According to LAK on r²SCAN geometries, an O atom (bonded to 1 Ga and 2 Zn; 2.79 Å from the defect) at an O vacancy holding one H (charge +1; as H on metal; the missing O was bonded to 1 In, 1 Ga and 2 Zn; nearest metals Ga at 1.9 Å, In at 2.2 Å, Zn at 2.3 Å, Zn at 2.5 Å and Zn at 3.6 Å) in a-InGaZnO₄ (cooling rate 270 K/ps) (remark: such values missed their lab check; a learned potential made the glass; includes a lasting rearrangement of the glass; the sign means little, as η is near 1) has a quadrupole coupling C_Q of ¹⁷O of -4.76 MHz.

According to ωB97M-V//r²SCAN+rVV10, the reaction Hf(C2H5)2* + 2 F* → Hf vacancy + HfF2(C2H5)2(g) at a top Hf atom (originally bonded to 6 F) on (100) facet of HfF₄ (cell area 1.52 nm²) (remark: not checked against measurements) has a desorption energy of the etch product of 3.52 eV.

According to rev-vdW-DF2, the band of the skeletal bend at Hf bonded to three Cl and two O (mixed with the antisymmetric Hf-O stretch of O bonded to four Hf; antisymmetric Hf-O stretch of O bonded to three Hf; the lower in wavenumber of 2 such; one mode per cell) at the reacting site after the step HfCl4 → HfCl3* + Cl* on bare m-HfO₂(1̄11) (simulation cell of 1.3 nm²) (remark: such values missed their lab check in r2SCAN+rVV10; the product may have lower forms; less sure, as it couples to atoms that were held) has a harmonic wavenumber of 447 cm-1.

According to RPBE on r²SCAN+rVV10 geometries, bulk ferroelectric ZrO₂ (Pca2_1) (at zero stress) (remark: not checked against measurements) has a calculated band gap of 3.93 eV.

According to rev-vdW-DF2, 2-atom Ti nucleus on a substrate-free MoS₂ monolayer with one S vacancy for every 16 top S sites (lowest total energy among the structures sampled, no cluster-surface reaction) (remark: the same calculation in r2SCAN+rVV10 missed its lab check; each separated part has a vacancy of its own; rests on an intact structure that is metastable against reacting with the surface; the flat form isn't level) has a binding energy per atom against isolated adatoms (positive if bound) of -1.09 eV and an energy to detach one atom as an isolated adatom of -2.18 eV.

According to r²SCAN+rVV10, an F atom (bonded to C; one of 2 alike) of intact adsorbed CF2 on Ir(111), with a quarter layer of O in fcc hollows (2×2) (coverage 0.98 per nm²) (remark: at best metastable, as a reacted form is lower) has a bond length F-C of 1.31 Å and a height above the adsorbate-free surface's top heavy atom of 1.6 Å.

According to r²SCAN+rVV10, a 5-layer stack of H-MoTe2 in AbA CaC AbA CaC AbA stacking (sites lettered from the bottom, anions in capitals) has a lattice constant (fixed at the lone layer's) of 3.536 Å.

At the r²SCAN ΔSCF level, a Ga atom (with a share of the trapped electrons; neighbours O at 1.90, 1.98, 2.01 and 2.11 Å; nearest metal Ga at 2.61 Å; 1.56 Å from the defect) at an O vacancy (charge 0; the missing O was bonded to 3 Ga; nearest metals Ga at 1.4 Å, Ga at 1.6 Å, Ga at 2.3 Å, Ga at 3.4 Å and Zn at 3.4 Å) in amorphous Ga-Zn oxide (Ga:Zn = 2:1) (remark: not checked against measurements; a learned potential made the glass) shows a core-level Ga 2p binding-energy shift (relative to its element's mean in the defect-free film) of -0.31 eV.

At the rev-vdW-DF2//r²SCAN+rVV10 level, the reaction O-H* + AlMe3 → O-AlMe2* + CH4 (AlMe3 = trimethylaluminium) at a full inhibitor layer of (dimethylamino)trimethylsilane (bound by SiMe3(NMe2) + H* → SiC3H9* + C2H7N; 2.8 per nm²) on amorphous SiO₂ surface bearing 4.1 OH groups per nm² (supercell area of 1.45 nm²) (remark: not checked against measurements; one patch of a glass that a learned potential made; the slab has a lower form) shows a transition-state energy (relative to the separated reactants) of 0.71 eV, an activation barrier (from the adsorbed state) of 1.18 eV, a shift of the transition-state energy by the inhibitor (inhibited less uninhibited surface, each at its best site) of 1.50 eV, a reaction energy (from the separated reactants to the adsorbed products) of -1.33 eV and a reaction energy (from the separated reactants to the separated products) of -1.48 eV.

At the LC-ωPBE-D3(BJ)/SMD//B3LYP-D4 level, H₃PO₄-assisted hydrolysis of the Si–N bond in the silicon nitride cluster model Si(NHSiH₃)₂(OH)-NHSiH₃ in aqueous solution (3 additional explicit H₂O, etchant at 1 mol L⁻¹, associative reaction path) (remark: this method missed its lab check) shows a Gibbs energy of the reactant complex relative to the separated reactants (25 °C) of 30.9 kJ/mol, a Gibbs energy of the first transition state relative to the separated reactants (Si-O forms, 25 °C) of 45.7 kJ/mol, a Gibbs energy of the first intermediate relative to the separated reactants (adduct, 25 °C) of 14.4 kJ/mol, a Gibbs energy of the second transition state relative to the separated reactants (H transfer, 25 °C) of 20.5 kJ/mol, a Gibbs energy of the second intermediate relative to the separated reactants (adduct, 25 °C) of 2.5 kJ/mol and a Gibbs energy of the third transition state relative to the separated reactants (Si-O forms, 25 °C) of 48.6 kJ/mol.

According to optB88-vdW//rev-vdW-DF2, CH₃NCH₂* dissociation to CH₃NCH* and H* on Mo/Si-terminated t-MoSi₂(110) (remark: not checked against measurements) has a reaction energy (each species adsorbed separately) of -0.08 eV.

At the r²SCAN level, P42/mnm SnO₂ with [F_O] = 1.7×10²¹ cm⁻³ (3.12% of O sites) (periodic dopants in the neutral charge state, lattice vectors of the r2SCAN-relaxed undoped host, spin-orbit effects omitted) (remark: not checked against measurements) shows a Fermi level above the conduction band edge of 1.560 eV.

According to LC-ωPBE-D3(BJ)/SMD//B3LYP-D4, the aqueous cleavage of the Al-O bond of [Al(OH)3-OSi(OH)3]⁻ (a cluster model of a silicate of Al) by OH⁻ (3 further explicit waters, etchant at 1 mol/L, hydrolysis) (remark: this method missed its lab check; continuum solvation is poor at so high a charge; includes the metal's uptake of water; the metal may hold too few waters; forms with a further bridge, which can be much lower, were left out) has a Gibbs energy of the reactant complex relative to the separated reactants (25 °C) of 3.9 kJ/mol, a Gibbs energy of the transition state relative to the separated reactants (Al-O breaks, 25 °C) of 43.8 kJ/mol and a Gibbs energy of the product complex relative to the separated reactants (25 °C) of 24.1 kJ/mol.

At the HSE06 + transition-state theory with r²SCAN prefactors level, O-site vacancy in amorphous quaternary In–Ga–Zn–O, In:Ga:Zn = 3:2:1 (model 2 (174 atoms/cell)) (remark: a learned potential made the glass; not checked against measurements; the highest saddle's energy is only estimated; corrected for the glass's own relaxation) shows an activation energy of the defect's diffusivity (charge +2, 100 to 400 °C) of 1.40 eV and a log10 of the diffusivity's Arrhenius prefactor in cm²/s (charge +2, 100 to 400 °C) of -0.9.

At the rev-vdW-DF2//r²SCAN+rVV10 level, the etch step (*Si)2(*SiH)SiF + HF(g) → (*Si)2SiF2 + *SiH2 (HF breaking the Si-Si dimer bond; doped with As; As in place of a subsurface Si, two bonds from the site) on Si(100)-(2×1):H with one H per dimer atom (in-plane cell area of 1.18 nm²) (remark: not checked against measurements; a state is metallic, and so sensitive to the k-mesh; for very heavy doping, and the dopant's effect is uncertain by about 0.1 eV) shows a reaction energy (from the separated reactants to the product) of -1.29 eV.

At the ωB97M-V/SMD//B3LYP-D4 with no outer waters and a literature proton hydration energy level, the addition of H₂O to aqueous [Si(C₂H₄NO₂)(OH)₃] with loss of H⁺ to form [Si(C₂H₄NO₂)(OH)₄]⁻ (ligand, in any protonation state: glycinate) (remark: this method missed its lab check; the method's mean absolute error on like measurements is 4.1 log units) shows a pKa at 25 °C of 8.2 and a standard Gibbs energy of reaction at 25 °C of 46.8 kJ/mol.